| Crystal | Space group | Functional | Remark | Result | experimental value |
|---|---|---|---|---|---|
| orthorhombic SrMg$_2$Ti$_2$O$_7$ | Imm2, no. 44 | r2SCAN | has imaginary modes | most imaginary phonon frequency -133 cm⁻¹; high-frequency edge of the phonon DOS 854 cm⁻¹; maximum longitudinal phonon frequency at the Gamma point 854 cm⁻¹ | - |
| CsNaPaCl6 | P-31c | r2SCAN+rVV10 | has imaginary modes | most imaginary phonon frequency -15 cm⁻¹; high-frequency edge of the phonon DOS 300 cm⁻¹; maximum longitudinal phonon frequency at the Gamma point 300 cm⁻¹ | - |
| NbP2O7 | Pca21 | r2SCAN | has imaginary modes | most imaginary phonon frequency -64 cm⁻¹; high-frequency edge of the phonon DOS 1285 cm⁻¹; maximum longitudinal phonon frequency at the Gamma point 1285 cm⁻¹ | - |
| monoclinic Na$_2$Sr$_7$Al$_6$F$_{34}$ | C2/m, no. 12 | r2SCAN | has imaginary modes | most imaginary phonon frequency -24 cm⁻¹; high-frequency edge of the phonon DOS 715 cm⁻¹; maximum longitudinal phonon frequency at the Gamma point 715 cm⁻¹ | - |
| monoclinic BaSrCaWO$_6$ | Cm, no. 8 | r2SCAN | has imaginary modes | most imaginary phonon frequency -52 cm⁻¹; high-frequency edge of the phonon DOS 827 cm⁻¹; maximum longitudinal phonon frequency at the Gamma point 825 cm⁻¹ | - |
| rock-salt TlCl | - | r2SCAN+rVV10 | has imaginary modes | most imaginary phonon frequency -29 cm⁻¹; high-frequency edge of the phonon DOS 168 cm⁻¹; maximum longitudinal phonon frequency at the Gamma point 168 cm⁻¹ | TlCl (Pm-3m): zone-centre LO phonon 158 cm⁻¹ (infrared reflectivity oscillator fit) |
| K2UGeO6 | P42/m | r2SCAN | has imaginary modes | most imaginary phonon frequency -25 cm⁻¹; high-frequency edge of the phonon DOS 881 cm⁻¹; maximum longitudinal phonon frequency at the Gamma point 870 cm⁻¹ | - |
| trigonal Pb$_3$Ga$_3$Ge$_2$SbO$_{14}$ | P321, no. 150 | r2SCAN | has imaginary modes | most imaginary phonon frequency -32 cm⁻¹; high-frequency edge of the phonon DOS 838 cm⁻¹ | - |
| cubic BaSrInSbO$_6$ | F$\bar{4}$3m, no. 216 | r2SCAN | has imaginary modes | most imaginary phonon frequency -126 cm⁻¹; high-frequency edge of the phonon DOS 784 cm⁻¹ | - |
| LaMo(PO4)2 | P-3m1 | r2SCAN+U | has imaginary modes | most imaginary phonon frequency -67 cm⁻¹; high-frequency edge of the phonon DOS 1199 cm⁻¹; maximum longitudinal phonon frequency at the Gamma point 1164 cm⁻¹ | - |
| BaSr2MnS4 | Cmcm | r2SCAN+rVV10 | has imaginary modes | most imaginary phonon frequency -52 cm⁻¹; high-frequency edge of the phonon DOS 355 cm⁻¹; maximum longitudinal phonon frequency at the Gamma point 355 cm⁻¹ | - |
| double perovskite Cs$_2$NaBiCl$_6$ | - | r2SCAN+rVV10 | has imaginary modes | most imaginary phonon frequency -18 cm⁻¹; high-frequency edge of the phonon DOS 297 cm⁻¹ | - |
| hexagonal SnP$_3$O$_9$ | P$\bar{6}$c2, no. 188 | r2SCAN | has imaginary modes | most imaginary phonon frequency -139 cm⁻¹ | - |
| monoclinic Ba$_4$PaRu$_3$O$_{12}$ | Cm, no. 8 | r2SCAN | has imaginary modes | most imaginary phonon frequency -413 cm⁻¹ | - |
| Sn6SiO8 | F-43m | r2SCAN | has imaginary modes | most imaginary phonon frequency -89 cm⁻¹; high-frequency edge of the phonon DOS 860 cm⁻¹; maximum longitudinal phonon frequency at the Gamma point 860 cm⁻¹ | - |
| NaCl-type NdN | - | r2SCAN | has imaginary modes | most imaginary phonon frequency -122 cm⁻¹ | - |
| Sr3Fe2O5 | Cmmm | r2SCAN+U | has imaginary modes | most imaginary phonon frequency -67 cm⁻¹; high-frequency edge of the phonon DOS 617 cm⁻¹; maximum longitudinal phonon frequency at the Gamma point 598 cm⁻¹ | - |
| trigonal Ba$_3$Bi$_2$MgO$_9$ | P$\bar{3}$m1, no. 164 | r2SCAN | has imaginary modes | most imaginary phonon frequency -73 cm⁻¹ | - |
| orthorhombic SrLaAuS$_3$ | Cmcm, no. 63 | r2SCAN | has imaginary modes | most imaginary phonon frequency -26 cm⁻¹; high-frequency edge of the phonon DOS 283 cm⁻¹ | - |
| Ba2CaMoO6 | Fm-3m | r2SCAN | has imaginary modes | most imaginary phonon frequency -77 cm⁻¹; high-frequency edge of the phonon DOS 811 cm⁻¹ | - |
| monoclinic Ag$_3$ZnF$_7$ | Cm, no. 8 | r2SCAN | has imaginary modes | most imaginary phonon frequency -44 cm⁻¹; high-frequency edge of the phonon DOS 459 cm⁻¹; maximum longitudinal phonon frequency at the Gamma point 459 cm⁻¹ | - |
| rhombohedral SrPdCl$_6$ | R$\bar{3}$m, no. 166 | r2SCAN+rVV10 | has imaginary modes | most imaginary phonon frequency -58 cm⁻¹; high-frequency edge of the phonon DOS 365 cm⁻¹; maximum longitudinal phonon frequency at the Gamma point 348 cm⁻¹ | - |
| hexagonal W$_3$Te$_2$Se$_4$ | P$\bar{6}$m2, no. 187 | r2SCAN+rVV10 | has imaginary modes | most imaginary phonon frequency -8 cm⁻¹; high-frequency edge of the phonon DOS 302 cm⁻¹ | - |
| hexagonal CaAgBi | P6$_3$/mmc, no. 194 | r2SCAN+rVV10 | has imaginary modes | most imaginary phonon frequency -57 cm⁻¹ | - |